Formula, System, Theory, Remark, Thermochemical reaction threshold ΔE(0 K) [eV]
formation of the (CF3)2CCH⁺ fragment ion via e⁻ + (CF3)2C=CH2 → (CF3)2CCH⁺ + H + 2e⁻ in the gas phase, parent molecule: hexafluoroisobutene, r2SCAN-D4//ωB97X-D3(BJ), -, 14.27
gas-phase EI fragmentation pathway IrF2Cl + e⁻ → IrF2 + Cl⁺ + 2e⁻, -, CCSD(T)//ωB97X-D3(BJ), not checked against measurements, 15.40
gas-phase ion-pair formation e⁻ + CoCl(tmeda) → CoCl⁻ + tmeda⁺ + e⁻, tmeda: tetramethylethylenediamine, B2GP-PLYP-D3(BJ)//ωB97X-D3(BJ), not checked against measurements, 8.26
gas-phase dissociative electron attachment e⁻ + ZrCl3(NHtBu) → ZrCl2(NHtBu)⁻ + Cl, -, PBE0-D3(BJ)//ωB97X-D3(BJ), not checked against measurements, 4.29
gas-phase dissociative ionization e⁻ + SiH2(PMe3) → SiH2 + PMe3⁺ + 2 e⁻, -, CCSD(T)//ωB97X-D3(BJ), not checked against measurements, 9.46
HfFCl⁻ + F dissociation channel of electron attachment to an isolated HfF2Cl molecule, -, B2GP-PLYP-D3(BJ)//ωB97X-D3(BJ), not checked against measurements, 5.64
the gas-phase dissociative electron attachment e⁻ + Ir(EtCp)(CO) → Ir(EtCp)⁻ + CO, -, PBE0-D3(BJ)//ωB97X-D3(BJ), not checked against measurements; a ground state's spin is unsure, 2.07
F⁻ + SCl⁺ ion-pair channel of gas-phase SFCl under electron impact, -, ωB97M-V//ωB97X-D3(BJ), not checked against measurements, 9.84
gas-phase dissociative ionization e⁻ + SiMe2(OSiMe3)2 → SiMe2(OSiMe3) + OSiMe3⁺ (rearranged) + 2 e⁻, parent molecule: octamethyltrisiloxane, PBE0-D3(BJ)//ωB97X-D3(BJ), not checked against measurements, 11.84
gas-phase electron-impact dissociative ionization AuCl + e⁻ → Cl⁺ + Au + 2e⁻, -, CCSD(T)//ωB97X-D3(BJ), not checked against measurements, 15.78
gas-phase dissociative electron attachment e⁻ + iPrNH2 → CH3CHNH2⁻ + CH3, parent molecule: isopropylamine, B2GP-PLYP-D3(BJ)//ωB97X-D3(BJ), not checked against measurements, 3.93
the gas-phase dissociative electron attachment e⁻ + InCl(OH)2 → InCl(OH) + OH⁻, -, B2GP-PLYP-D3(BJ)//ωB97X-D3(BJ), not checked against measurements, 1.73
gas-phase dissociative electron attachment e⁻ + Ru(cod)(CO)2 → Ru(cod)(CO)⁻ + CO, "cod: 1,5-cyclooctadiene", B2GP-PLYP-D3(BJ)//ωB97X-D3(BJ), not checked against measurements, 0.99
gas-phase dissociative electron attachment e⁻ + FeCpEt(CO) → FeEt(CO) + Cp⁻, -, ωB97M-V//ωB97X-D3(BJ), not checked against measurements; a ground state's spin is unsure, 1.35
gas-phase dissociative ionization e⁻ + GaEtCl2 → GaCl2⁺ + C2H5 + 2 e⁻, -, B2GP-PLYP-D3(BJ)//ωB97X-D3(BJ), not checked against measurements, 11.12
gas-phase EI fragmentation pathway SbCl2(SH) + e⁻ → SbCl(SH) + Cl⁺ + 2e⁻, -, r2SCAN-D4//ωB97X-D3(BJ), not checked against measurements, 16.38
gas-phase dissociative ionization e⁻ + Co(CO)(NO)(NCMe) → Co(NO)(NCMe)⁺ (rearranged) + CO + 2 e⁻, NCMe: acetonitrile, PBE0-D3(BJ)//ωB97X-D3(BJ), not checked against measurements; a ground state's spin is unsure, 7.34
gas-phase reaction e + Mo(N2) → Mo⁺ + N2 + 2e, -, PBE0-D3(BJ)//ωB97X-D3(BJ), not checked against measurements, 7.21
gas-phase dissociative electron attachment e⁻ + Co(EtCp) → Co⁻ + EtCp, -, r2SCAN-D4//ωB97X-D3(BJ), not checked against measurements, 1.83
the gas-phase dissociative electron attachment e⁻ + RuHCl2 → RuHCl⁻ + Cl, -, r2SCAN-D4//ωB97X-D3(BJ), not checked against measurements, 2.00
reaction SiH3F(g) + e⁻ → SiH3(g) + F⁻(g), -, CCSD(T)//ωB97X-D3(BJ), not checked against measurements, 3.10
the gas-phase dissociative ionization e⁻ + BrF → Br + F⁺ + 2 e⁻, -, PBE0-D3(BJ)//ωB97X-D3(BJ), not checked against measurements, 19.89
the gas-phase dissociative electron attachment e⁻ + TaF4(NHMe) → TaF3(NHMe) + F⁻, -, PBE0-D3(BJ)//ωB97X-D3(BJ), not checked against measurements, 2.94
WO2⁻ + Cl dissociation channel of electron attachment to an isolated WO2Cl molecule, -, r2SCAN-D4//ωB97X-D3(BJ), not checked against measurements, 2.88
the gas-phase dissociative electron attachment e⁻ + RhF5 → RhF4 + F⁻, -, r2SCAN-D4//ωB97X-D3(BJ), not checked against measurements, -1.43
the gas-phase dissociative electron attachment e⁻ + GaH2F → GaH2⁻ + F, -, CCSD(T)//ωB97X-D3(BJ), not checked against measurements, 4.55
gas-phase dissociative ionization e⁻ + PhNHMe → Ph⁺ + NHMe + 2 e⁻, parent molecule: N-methylaniline, CCSD(T)//ωB97X-D3(BJ), -, 12.50
I-atom loss on electron ionization of gaseous SnClI2 (products: SnClI⁺ + I + 2 e⁻), -, CCSD(T)//ωB97X-D3(BJ), not checked against measurements, 10.07
gas-phase DEA pathway of SiF(NCO) with SiF⁻ as the ionic fragment and NCO as the neutral fragment, -, r2SCAN-D4//ωB97X-D3(BJ), not checked against measurements, 3.80
gas-phase dissociative ionization e⁻ + Hf(MeCp)Me(OMe) → Hf(MeCp)(OMe) + CH3⁺ + 2 e⁻, -, PBE0-D3(BJ)//ωB97X-D3(BJ), not checked against measurements, 13.10
gas-phase dissociative electron attachment e⁻ + HfCp2(OMe) → HfCp(OMe)⁻ + Cp, -, ωB97M-V//ωB97X-D3(BJ), not checked against measurements, 4.12
gas-phase dissociative electron attachment e⁻ + Ge(vinyl) → Ge + C2H3⁻, -, ωB97M-V//ωB97X-D3(BJ), not checked against measurements; an atom's spin-orbit lowering may be too small, 2.31